HfTa5Mo4 (P4/mmm), (110) surface, 9.1 Å film; SevenNet-l3i5 (machine-learned potential); γ_surf 2.08 J m⁻²
(10-11) Ti2N surface (P-31m), 12.9 Å slab; BEEF-vdW (remark: doubtful: it includes the strain energy of another functional's geometry); γ_surf 2.26 J m⁻²
MgYCuP2 (P3m1), (11-20) surface, 4.0 Å film; DFT-r2SCAN; γ_surf 1.01 J m⁻²
(11-20) ordered Cs0.5Rb0.5CdP surface (P-3m1), 11.0 Å slab; DFT-PBEsol; γ_surf 0.44 J m⁻²
(101) tetragonal AgTaO3 surface, 9.6 Å slab; DFT-HSE06; γ_surf 0.76 J m⁻²
Mn2Fe4Ni (R-3m), (10-11) surface, 10.5 Å film; DFT-PBEsol (remark: doubtful); γ_surf 3.17 J m⁻²
CdZn4S5 (Imm2), (100) surface, 7.7 Å film; DFT-r2SCAN; γ_surf 0.50 J m⁻²
ScTiNi2 (P4/mmm), (110) surface, 4.3 Å film; DFT-PBEsol; γ_surf 1.54 J m⁻²
(100) CaPdBN surface (P4/nmm), 16.8 Å slab; DFT-r2SCAN; γ_surf 1.34 J m⁻²
(010) Ta3Al surface (Cmcm), 4.7 Å slab; DFT-HSE06 (remark: doubtful: it includes the strain energy of another functional's geometry); γ_surf 2.52 J m⁻²
(001) ordered LaP0.8As0.2 surface (Immm), 10.6 Å slab; DFT-r2SCAN; γ_surf 1.30 J m⁻²
(110) Ti2FePtSb2 surface (I-42d), 8.5 Å slab; DFT-PBEsol; γ_surf 1.78 J m⁻²
Nb5Al3 (I4/mcm), (101) surface, 4.5 Å film; DFT-PBEsol; γ_surf 2.17 J m⁻²
alpha-Li2IrO3 (C2/m), (010) surface, 4.2 Å film; r2SCAN+rVV10; γ_surf 3.05 J m⁻²
Ti3VCo4 (P4/mmm), (110) surface, 10.4 Å film; DFT-r2SCAN (remark: doubtful); γ_surf 2.38 J m⁻²
Ba2YMoO6 (Fm-3m), (110) surface, 8.8 Å film; SevenNet-l3i5 (machine-learned potential); γ_surf 0.90 J m⁻²
(100) Sc5GeTe5 surface (C2/m), 18.1 Å slab; HISS (remark: doubtful: it includes the strain energy of another functional's geometry); γ_surf 1.00 J m⁻²
Ba2InO4 (I4/mmm), (001) surface, 13.1 Å film; DFT-PBEsol; γ_surf 0.54 J m⁻²
UBC (Cmcm), (100) surface, 5.4 Å film; MACE-MPA-0 (machine-learned potential); γ_surf 2.50 J m⁻²
(110) ordered LaIn0.5Ga0.5 surface (Fm-3m), 13.5 Å slab; DFT-HSE06 (remark: doubtful: it includes the strain energy of another functional's geometry); γ_surf 0.90 J m⁻²
(0001) Cs2TaBr6 surface (P-3m1), 6.3 Å slab; DFT (LDA) (remark: doubtful: it includes the strain energy of another functional's geometry); γ_surf 0.08 J m⁻²
Mg2CdHgSe4 (P3m1), (11-20) surface, 6.4 Å film; DFT-HSE06; γ_surf 0.34 J m⁻²
SrZn2 (P6/mmm), (10-11) surface, 14.2 Å film; DFT-r2SCAN; γ_surf 0.65 J m⁻²
(10-10) W2Fe3P surface (P63/mmc), 12.3 Å slab; DFT-PBEsol; γ_surf 3.41 J m⁻²